Computed values

Compound  Case  Theory  Remark  Result
elementary step C2H2* + O* → CHC* + OH* on Mo(111)  -  harmonic transition-state theory on rev-vdW-DF2  this method missed its lab check on barriers  log₁₀(k1/s⁻¹), forward step, per site with θ = 1 for each adsorbed reactant, T = 200 °C 1.0; log₁₀(k1/s⁻¹), forward step, per site with θ = 1 for each adsorbed reactant, T = 300 °C 3.1; log₁₀(k1/s⁻¹), forward step, per site with θ = 1 for each adsorbed reactant, T = 400 °C 4.6; log10 of the backward rate constant in site⁻¹ s⁻¹ at 300 °C and unit coverages 5.4
the reaction CoCl* + H* → Co* + HCl* on Co(0001)  -  harmonic transition-state theory on RPBE//rev-vdW-DF2  probably too high; no saddle, and the path may rise further  log₁₀(k1/s⁻¹), forward step, per site with θ = 1 for each adsorbed reactant, T = 200 °C -4.7; log₁₀(k1/s⁻¹), forward step, per site with θ = 1 for each adsorbed reactant, T = 300 °C -1.2; log₁₀(k1/s⁻¹), forward step, per site with θ = 1 for each adsorbed reactant, T = 400 °C 1.3; log10 of the backward rate constant in site⁻¹ s⁻¹ at 300 °C and unit coverages 13.1
breakup of surface-bound SiF2 into surface-bound SiF and F fragments on (021)-oriented, Si-terminated C49 TiSi2 (crystal axes chosen so that a < c < b)  -  harmonic transition-state theory on rev-vdW-DF2  this method missed its lab check on barriers  200 °C forward rate constant, log10(k/s⁻¹) 4.9; 300 °C forward rate constant, log10(k/s⁻¹) 6.3; 400 °C forward rate constant, log10(k/s⁻¹) 7.2; log10 of the backward rate constant in site⁻¹ s⁻¹ at 300 °C and unit coverages 5.2; log₁₀ of the surface reaction probability per collision from the gas phase at 300 °C 0.0
the reaction COH* → OH* + C* on Ir(211)  -  harmonic transition-state theory on RPBE//rev-vdW-DF2  -  200 °C forward rate constant, log10(k/s⁻¹) -3.6; 300 °C forward rate constant, log10(k/s⁻¹) -0.7; 400 °C forward rate constant, log10(k/s⁻¹) 1.3; log10 of the backward rate constant in site⁻¹ s⁻¹ at 300 °C and unit coverages 0.2
Al(CH3)3Cl* + Rh(CO)2* → Al(CH3)2Cl* + Rh(CH3)(CO)2* on Rh(111)  -  harmonic transition-state theory on RPBE//rev-vdW-DF2  a pose with a barely broken bond is lower; the barrier may be too low, as DFT didn't follow the whole path; only an estimate, as no saddle converged  log₁₀(k1/s⁻¹), forward step, per site with θ = 1 for each adsorbed reactant, T = 200 °C 9.0; log₁₀(k1/s⁻¹), forward step, per site with θ = 1 for each adsorbed reactant, T = 300 °C 9.6; log₁₀(k1/s⁻¹), forward step, per site with θ = 1 for each adsorbed reactant, T = 400 °C 10.0
reaction AlH3(N(CH3)3)* → AlH3* + N(CH3)3* on Ru(0001) precovered with 13.8 Al per nm²  surface cell area 1.02 nm²  harmonic transition-state theory on rev-vdW-DF2  this method missed its lab check on clean surfaces' barriers; an adsorbed state may be short-lived; the surface itself rearranges; no saddle, as the path falls straight to the products; may be too fast, as any rise to the separated fragments isn't counted  200 °C forward rate constant, log10(k/s⁻¹) 12.5; 300 °C forward rate constant, log10(k/s⁻¹) 12.4; 400 °C forward rate constant, log10(k/s⁻¹) 12.4
ligand dissociation step Ni(cyclo[CCHCHCHCH])(ad) → cyclo[CCHCHCHCH](ad) + Ni(ad) on the Si-terminated (111) facet of NiSi2  -  harmonic transition-state theory on RPBE//rev-vdW-DF2  no saddle was found on the path  200 °C forward rate constant, log10(k/s⁻¹) 5.6; 300 °C forward rate constant, log10(k/s⁻¹) 7.0; 400 °C forward rate constant, log10(k/s⁻¹) 8.0; log10 of the backward rate constant in site⁻¹ s⁻¹ at 300 °C and unit coverages 9.9
surface step CH3C(C)C(CH2)CH3(ads) → CH3C(C)C(CH)CH3(ads) + H(ads) on CsCl-structured RuSi(110) with mixed Ru/Si termination  -  harmonic transition-state theory on r2SCAN+rVV10//rev-vdW-DF2  the same calculation in rev-vdW-DF2 missed its lab check on barriers  200 °C forward rate constant, log10(k/s⁻¹) 7.0; 300 °C forward rate constant, log10(k/s⁻¹) 8.1; 400 °C forward rate constant, log10(k/s⁻¹) 8.9; log10 of the backward rate constant in site⁻¹ s⁻¹ at 300 °C and unit coverages 8.3
reaction SiH2SiH2* → 2 SiH2* on Ni-terminated δ-Ni2Si(100) (axes b < a < c)  -  harmonic transition-state theory on optB88-vdW//rev-vdW-DF2  the same calculation in rev-vdW-DF2 missed its lab check on barriers  200 °C forward rate constant, log10(k/s⁻¹) 7.0; 300 °C forward rate constant, log10(k/s⁻¹) 8.0; 400 °C forward rate constant, log10(k/s⁻¹) 8.8; log10 of the backward rate constant in site⁻¹ s⁻¹ at 300 °C and unit coverages 9.2
dissociation of adsorbed Al(N(CH3)2)Cl2 into adsorbed AlCl2 and adsorbed N(CH3)2 on Al/Sc-terminated Al3Sc(111)  -  harmonic transition-state theory on optB88-vdW//rev-vdW-DF2  the same calculation in rev-vdW-DF2 missed its lab check on barriers  200 °C forward rate constant, log10(k/s⁻¹) 4.7; 300 °C forward rate constant, log10(k/s⁻¹) 6.3; 400 °C forward rate constant, log10(k/s⁻¹) 7.4; log10 of the backward rate constant in site⁻¹ s⁻¹ at 300 °C and unit coverages 8.7; log₁₀ of the surface reaction probability per collision from the gas phase at 300 °C 0.0
the reaction CCNC* → C2* + CN* on Al/Co-terminated CoAl(110)  -  harmonic transition-state theory on optB88-vdW//rev-vdW-DF2  the same calculation in rev-vdW-DF2 missed its lab check on barriers  200 °C forward rate constant, log10(k/s⁻¹) 5.3; 300 °C forward rate constant, log10(k/s⁻¹) 6.5; 400 °C forward rate constant, log10(k/s⁻¹) 7.4
reaction CN* → C* + N* on Al/Ni-terminated NiAl(110) precovered with 10.7 O per nm²  surface cell area 0.94 nm²  harmonic transition-state theory on RPBE//rev-vdW-DF2  the surface itself rearranges  200 °C forward rate constant, log10(k/s⁻¹) -12.0; 300 °C forward rate constant, log10(k/s⁻¹) -7.7; 400 °C forward rate constant, log10(k/s⁻¹) -4.7; log10 of the backward rate constant in site⁻¹ s⁻¹ at 300 °C and unit coverages -5.3
reaction of adsorbed TaNI2 with adsorbed H to form adsorbed TaNI and HI on the N-terminated (10-11) surface of ε-TaN  -  harmonic transition-state theory on optB88-vdW//rev-vdW-DF2  the same calculation in rev-vdW-DF2 missed its lab check on barriers; only an estimate, as no saddle converged  log₁₀(k1/s⁻¹), forward step, per site with θ = 1 for each adsorbed reactant, T = 200 °C -14.4; log₁₀(k1/s⁻¹), forward step, per site with θ = 1 for each adsorbed reactant, T = 300 °C -9.7; log₁₀(k1/s⁻¹), forward step, per site with θ = 1 for each adsorbed reactant, T = 400 °C -6.4; log10 of the backward rate constant in site⁻¹ s⁻¹ at 300 °C and unit coverages 11.3
the reaction Al(C2H5)3* → Al(C2H5)2* + C2H5* on Al-terminated θ-CuAl2(001) precovered with 4.1 C2H5 per nm²  1.46 nm² cell  harmonic transition-state theory on optB88-vdW//rev-vdW-DF2  the same calculation in rev-vdW-DF2 missed its lab check on clean surfaces' barriers; the surface itself rearranges; the layer rearranges into a higher form than its reference, and a lower one may exist; getting through the layer probably has a higher barrier; may be too fast, as any rise to the separated fragments isn't counted  200 °C forward rate constant, log10(k/s⁻¹) 7.3; 300 °C forward rate constant, log10(k/s⁻¹) 7.9; 400 °C forward rate constant, log10(k/s⁻¹) 8.3
Ti(N(CH3)2)2Cl2* + AlH2* → Ti(N(CH3)2)2Cl* + AlH2Cl* on the Al-terminated Al3Ti(110) surface  -  harmonic transition-state theory on r2SCAN+rVV10//rev-vdW-DF2  the same calculation in rev-vdW-DF2 missed its lab check on barriers  log₁₀(k1/s⁻¹), forward step, per site with θ = 1 for each adsorbed reactant, T = 200 °C 7.5; log₁₀(k1/s⁻¹), forward step, per site with θ = 1 for each adsorbed reactant, T = 300 °C 8.4; log₁₀(k1/s⁻¹), forward step, per site with θ = 1 for each adsorbed reactant, T = 400 °C 9.1; log10 of the backward rate constant in site⁻¹ s⁻¹ at 300 °C and unit coverages 5.2
the reaction C2H5* → C2H4* + H* on Si-terminated TiSi(210) (axes b < c < a)  -  harmonic transition-state theory on optB88-vdW//rev-vdW-DF2  the same calculation in rev-vdW-DF2 missed its lab check on barriers  200 °C forward rate constant, log10(k/s⁻¹) 7.5; 300 °C forward rate constant, log10(k/s⁻¹) 8.5; 400 °C forward rate constant, log10(k/s⁻¹) 9.2; log10 of the backward rate constant in site⁻¹ s⁻¹ at 300 °C and unit coverages 10.7
reaction Ni(dmap)2* + O* → Ni(CH3N(CH3)CH2C(CH3)O)(dmap)* + OH* on Ni(111)  dmap: 1-dimethylamino-2-propoxide  harmonic transition-state theory on rev-vdW-DF2  this method missed its lab check on barriers  log₁₀(k1/s⁻¹), forward step, per site with θ = 1 for each adsorbed reactant, T = 200 °C 1.0; log₁₀(k1/s⁻¹), forward step, per site with θ = 1 for each adsorbed reactant, T = 300 °C 3.3; log₁₀(k1/s⁻¹), forward step, per site with θ = 1 for each adsorbed reactant, T = 400 °C 4.9; log10 of the backward rate constant in site⁻¹ s⁻¹ at 300 °C and unit coverages 3.4
reaction SiOCH(CH2N(CH3)2)(CH3)* → dmap* + Si* on Ni/Si-terminated NiSi(010) (axes b < a < c)  dmap: 1-dimethylamino-2-propoxide  harmonic transition-state theory on RPBE//rev-vdW-DF2  -  200 °C forward rate constant, log10(k/s⁻¹) 3.3; 300 °C forward rate constant, log10(k/s⁻¹) 4.9; 400 °C forward rate constant, log10(k/s⁻¹) 6.0; log10 of the backward rate constant in site⁻¹ s⁻¹ at 300 °C and unit coverages 4.3
the reaction SiH2Cl2* → SiH2Cl* + Cl* on Si-terminated HfSi(210) (axes b < c < a)  -  harmonic transition-state theory on rev-vdW-DF2  this method missed its lab check on barriers; it probably has a faster way to split  200 °C forward rate constant, log10(k/s⁻¹) 10.7; 300 °C forward rate constant, log10(k/s⁻¹) 11.0; 400 °C forward rate constant, log10(k/s⁻¹) 11.2; log10 of the backward rate constant in site⁻¹ s⁻¹ at 300 °C and unit coverages 5.9; log₁₀ of the surface reaction probability per collision from the gas phase at 300 °C 0.0
Cl atom transfer from adsorbed SiClF to the Si-terminated TaSi2(10-12) surface, leaving SiF*  -  harmonic transition-state theory on rev-vdW-DF2  this method missed its lab check on barriers; the saddle is mainly another motion than the bond's breaking  200 °C forward rate constant, log10(k/s⁻¹) 8.8; 300 °C forward rate constant, log10(k/s⁻¹) 9.4; 400 °C forward rate constant, log10(k/s⁻¹) 9.7; log10 of the backward rate constant in site⁻¹ s⁻¹ at 300 °C and unit coverages 4.7
the reaction SiH2N(CH3)2* → SiHN(CH3)2* + H* on Co/Si-terminated CoSi(100)  -  harmonic transition-state theory on optB88-vdW//rev-vdW-DF2  the same calculation in rev-vdW-DF2 missed its lab check on barriers  200 °C forward rate constant, log10(k/s⁻¹) 9.8; 300 °C forward rate constant, log10(k/s⁻¹) 10.4; 400 °C forward rate constant, log10(k/s⁻¹) 10.9; log10 of the backward rate constant in site⁻¹ s⁻¹ at 300 °C and unit coverages 12.6
scission of AlH2Cl* into AlH2* and Cl* on γ-TiAl(110) terminated by Al  -  harmonic transition-state theory on optB88-vdW//rev-vdW-DF2  the same calculation in rev-vdW-DF2 missed its lab check on barriers; a bond is so stretched that an adsorbate may be little more than its pieces  200 °C forward rate constant, log10(k/s⁻¹) 7.4; 300 °C forward rate constant, log10(k/s⁻¹) 8.3; 400 °C forward rate constant, log10(k/s⁻¹) 9.0
elementary step NH2* → NH* + H* at the Al/Ir-terminated (110) surface of IrAl  -  harmonic transition-state theory on rev-vdW-DF2  this method missed its lab check on barriers  200 °C forward rate constant, log10(k/s⁻¹) 4.5; 300 °C forward rate constant, log10(k/s⁻¹) 6.0; 400 °C forward rate constant, log10(k/s⁻¹) 7.1; log10 of the backward rate constant in site⁻¹ s⁻¹ at 300 °C and unit coverages 2.4